{"formula": "SiO2 (amorphous, F coverage 4.1 nm⁻²)", "case": "etch step (*O)SiF3 + FNO(g) → *ONO + SiF4(g) (FNO breaking the last Si-O back bond; once the site has reacted with 1 HF), at the silicon atom originally bound to fluorine at 1.56, 1.57 and 1.57 Å and to oxygen at 1.61 Å, with the 1.61 Å bond being cleaved, 1.45 nm² slab model", "xc": "transition-state theory on r²SCAN+rVV10", "remark": "this method missed its lab check on barriers; a lower path may exist; one patch of a glass that a learned potential made; one site of one small amorphous model; the surface is metastable, as it has a lower form", "log10(r/s⁻¹) for barrier crossing per vacant site from the gas at 1 Torr and 25 °C": -1.9, "log10(r/s⁻¹) for barrier crossing per vacant site from the gas at 1 Torr and 250 °C": -0.9, "log10(r/s⁻¹) for barrier crossing per vacant site from the gas at 1 Torr and 600 °C": -0.1, "log base 10 of the per-second reaction rate constant of the adsorbed species at 25 °C": 5.0, "log base 10 of the per-second reaction rate constant of the adsorbed species at 250 °C": 7.2}
{"formula": "Si(111) with one H on each top Si atom", "case": "etch step H2O2(g) → H2O (near the surface, with no covalent bond to it) + O (on its neighbour Si and the site's own Si), with the surface's Si-Si (the named bond) parted (the first reaction of H2O2 near the Si-Si back bond of (*Si)2SiF2; once the site has reacted with 1 HF), surface area of 1.15 nm² per cell", "xc": "transition-state theory on HSE06-D3(BJ)//r²SCAN+rVV10", "remark": "r2SCAN+rVV10 missed its lab check on barriers; another bond may react more easily", "log10(rate/s⁻¹) per free site, from the gas at 1 Torr and 25 °C": -5.7, "log10(rate/s⁻¹) per free site, from the gas at 1 Torr and 250 °C": -2.6, "log10(rate/s⁻¹) per free site, from the gas at 1 Torr and 600 °C": -0.7, "log10 of the kinetic constant in s⁻¹ for the adsorbed molecule passing over the barrier at 25 °C": 0.8, "log10 of the kinetic constant in s⁻¹ for the adsorbed molecule passing over the barrier at 250 °C": 5.4}